When AlO(OH) [Pmn21] is calculated with DFT-r2SCAN, the lattice contribution to the thermal conductivity at 300 K, maximized over direction (Boltzmann equation, r2SCAN functional) is 40.26 W m⁻¹ K⁻¹.

We ran DFT-r2SCAN on Cu2AlBS4 [I-4] and found that its lattice contribution to the thermal conductivity at 300 K, maximized over direction (Boltzmann equation, r2SCAN functional) is 8.03 W m⁻¹ K⁻¹ and its κ_L(isotopically pure)/κ_L(natural) − 1 (r2SCAN, 300 K) is 0.74 %.

When Sm5Pt2Te2 [Cmcm] (temperature: 300) is calculated with DFT-r2SCAN (remark: without scattering by electrons; metallic, and in good metals electrons carry most of the heat; the lattice part leaves out scattering by electrons, so may be too high), the lattice contribution to the thermal conductivity at 300 K, maximized over direction (Boltzmann equation, r2SCAN functional) is 1.44 W m⁻¹ K⁻¹, the r2SCAN-BTE orientationally averaged lattice thermal conductivity at 300 K in the isotopically pure limit is 1.07 W m⁻¹ K⁻¹, the a-axis lattice thermal conductivity at 300 K (r2SCAN, phonon BTE) is 1.44 W m⁻¹ K⁻¹, the κ_L along b at 300 K (r2SCAN, phonon BTE) is 0.99 W m⁻¹ K⁻¹ and the lattice thermal conductivity along the c axis at 300 K (BTE, r2SCAN) is 0.74 W m⁻¹ K⁻¹.

When Ca2GeO4 (calcium orthogermanate) [Imma] is calculated with DFT-r2SCAN, the lattice contribution to the thermal conductivity at 300 K, maximized over direction (Boltzmann equation, r2SCAN functional) is 9.11 W m⁻¹ K⁻¹.

In the lab, Y2O3 (cubic, Ia-3) shows a thermal conductivity of 14 W/(m K) (polycrystal, 300 K). When A-type yttrium oxide [P-3m1] (temperature: 300) is calculated with DFT-r2SCAN, the lattice contribution to the thermal conductivity at 300 K, maximized over direction (Boltzmann equation, r2SCAN functional) is 5.83 W m⁻¹ K⁻¹, the r2SCAN-BTE orientationally averaged lattice thermal conductivity at 300 K in the isotopically pure limit is 5.79 W m⁻¹ K⁻¹, the four-phonon contribution to the total scattering rate of heat-carrying phonons at 300 K (BTE, r2SCAN) is 11.6 %, the mean free path above which phonons carry half of the heat at 300 K (Boltzmann transport, r²SCAN) is 11.3 nm, the a-axis lattice thermal conductivity at 300 K (r2SCAN, phonon BTE) is 5.83 W m⁻¹ K⁻¹ and the κ_L along b at 300 K (r2SCAN, phonon BTE) is 5.83 W m⁻¹ K⁻¹.

We ran DFT-r2SCAN on Ba2ZnS3 [Pnma] and found that its lattice contribution to the thermal conductivity at 300 K, maximized over direction (Boltzmann equation, r2SCAN functional) is 2.12 W m⁻¹ K⁻¹.

When pyrophanite (MnTiO3) [R-3] (temperature: 300) is calculated with DFT-r2SCAN (remark: without scattering by spins), the lattice contribution to the thermal conductivity at 300 K, maximized over direction (Boltzmann equation, r2SCAN functional) is 8.23 W m⁻¹ K⁻¹, the r2SCAN-BTE orientationally averaged lattice thermal conductivity at 300 K in the isotopically pure limit is 7.90 W m⁻¹ K⁻¹, the a-axis lattice thermal conductivity at 300 K (r2SCAN, phonon BTE) is 8.23 W m⁻¹ K⁻¹, the κ_L along b at 300 K (r2SCAN, phonon BTE) is 8.23 W m⁻¹ K⁻¹ and the lattice thermal conductivity along the c axis at 300 K (BTE, r2SCAN) is 7.19 W m⁻¹ K⁻¹.

When SrWN3 [P1] is calculated with DFT-r2SCAN, the lattice contribution to the thermal conductivity at 300 K, maximized over direction (Boltzmann equation, r2SCAN functional) is 9.70 W m⁻¹ K⁻¹.

We ran DFT-r2SCAN on ZnInAsSe [Pmn21] (temperature: 300) and found that its lattice contribution to the thermal conductivity at 300 K, maximized over direction (Boltzmann equation, r2SCAN functional) is 10.33 W m⁻¹ K⁻¹, its r2SCAN-BTE orientationally averaged lattice thermal conductivity at 300 K in the isotopically pure limit is 10.06 W m⁻¹ K⁻¹, its four-phonon contribution to the total scattering rate of heat-carrying phonons at 300 K (BTE, r2SCAN) is 12.5 %, its mean free path above which phonons carry half of the heat at 300 K (Boltzmann transport, r²SCAN) is 153.6 nm, its a-axis lattice thermal conductivity at 300 K (r2SCAN, phonon BTE) is 10.14 W m⁻¹ K⁻¹ and its κ_L along b at 300 K (r2SCAN, phonon BTE) is 10.33 W m⁻¹ K⁻¹.

We ran DFT-r2SCAN on Mg2HgTe3 [Imm2] (temperature: 300) and found that its lattice contribution to the thermal conductivity at 300 K, maximized over direction (Boltzmann equation, r2SCAN functional) is 2.19 W m⁻¹ K⁻¹, its r2SCAN-BTE orientationally averaged lattice thermal conductivity at 300 K in the isotopically pure limit is 1.82 W m⁻¹ K⁻¹, its four-phonon contribution to the total scattering rate of heat-carrying phonons at 300 K (BTE, r2SCAN) is 27.2 %, its mean free path above which phonons carry half of the heat at 300 K (Boltzmann transport, r²SCAN) is 83.8 nm, its a-axis lattice thermal conductivity at 300 K (r2SCAN, phonon BTE) is 1.56 W m⁻¹ K⁻¹ and its κ_L along b at 300 K (r2SCAN, phonon BTE) is 2.19 W m⁻¹ K⁻¹.

We ran DFT-r2SCAN on SrCd4O5 [I4/m] and found that its lattice contribution to the thermal conductivity at 300 K, maximized over direction (Boltzmann equation, r2SCAN functional) is 4.94 W m⁻¹ K⁻¹.

When AgMgGaTe3 [C2221] (temperature: 300, grain: 20) is calculated with DFT-r2SCAN, the lattice contribution to the thermal conductivity at 300 K, maximized over direction (Boltzmann equation, r2SCAN functional) is 2.18 W m⁻¹ K⁻¹, the r2SCAN-BTE orientationally averaged lattice thermal conductivity at 300 K in the isotopically pure limit is 1.92 W m⁻¹ K⁻¹, the four-phonon contribution to the total scattering rate of heat-carrying phonons at 300 K (BTE, r2SCAN) is 19.7 %, the mean free path above which phonons carry half of the heat at 300 K (Boltzmann transport, r²SCAN) is 94.9 nm, the a-axis lattice thermal conductivity at 300 K (r2SCAN, phonon BTE) is 1.62 W m⁻¹ K⁻¹ and the κ_L along b at 300 K (r2SCAN, phonon BTE) is 1.90 W m⁻¹ K⁻¹.

We ran DFT-r2SCAN on SrAl2S4 (strontium thioaluminate) [Cccm] and found that its lattice contribution to the thermal conductivity at 300 K, maximized over direction (Boltzmann equation, r2SCAN functional) is 8.28 W m⁻¹ K⁻¹.

We ran DFT-r2SCAN on β-Ga2Se3 [Cc] and found that its lattice contribution to the thermal conductivity at 300 K, maximized over direction (Boltzmann equation, r2SCAN functional) is 6.43 W m⁻¹ K⁻¹.

We ran DFT-r2SCAN on SmZnPO [R-3m] and found that its lattice contribution to the thermal conductivity at 300 K, maximized over direction (Boltzmann equation, r2SCAN functional) is 10.71 W m⁻¹ K⁻¹.

We ran DFT-r2SCAN on Pb8U3Te5O32 [P-1] and found that its lattice contribution to the thermal conductivity at 300 K, maximized over direction (Boltzmann equation, r2SCAN functional) is 1.69 W m⁻¹ K⁻¹.

We ran r2SCAN+rVV10 on Cu2SiS3 [Cmc21] and found that its lattice contribution to the thermal conductivity at 300 K, maximized over direction (Boltzmann equation, r2SCAN functional) is 6.97 W m⁻¹ K⁻¹.

We ran r2SCAN+rVV10 on Mg4Se3S [Pmm2] and found that its lattice contribution to the thermal conductivity at 300 K, maximized over direction (Boltzmann equation, r2SCAN functional) is 17.20 W m⁻¹ K⁻¹.

We ran DFT-r2SCAN on ordered Mg0.5Hg0.5Te [P-4m2] and found that its lattice contribution to the thermal conductivity at 300 K, maximized over direction (Boltzmann equation, r2SCAN functional) is 1.50 W m⁻¹ K⁻¹.

When Sr2SbBr [R-3m] is calculated with r2SCAN+rVV10, the lattice contribution to the thermal conductivity at 300 K, maximized over direction (Boltzmann equation, r2SCAN functional) is 0.95 W m⁻¹ K⁻¹.

We ran DFT-r2SCAN on alpha-gallium oxide [R-3c] and found that its lattice contribution to the thermal conductivity at 300 K, maximized over direction (Boltzmann equation, r2SCAN functional) is 16.86 W m⁻¹ K⁻¹.

When ordered ZnTe0.2Se0.8 [I-4m2] is calculated with DFT-r2SCAN, the lattice contribution to the thermal conductivity at 300 K, maximized over direction (Boltzmann equation, r2SCAN functional) is 12.89 W m⁻¹ K⁻¹.

We ran r2SCAN+rVV10 on Cu2HgSiTe2S2 [C2] and found that its lattice contribution to the thermal conductivity at 300 K, maximized over direction (Boltzmann equation, r2SCAN functional) is 1.71 W m⁻¹ K⁻¹.

When hexagonal antiperovskite Ba3SbN is calculated with r2SCAN+rVV10, the lattice contribution to the thermal conductivity at 300 K, maximized over direction (Boltzmann equation, r2SCAN functional) is 2.67 W m⁻¹ K⁻¹.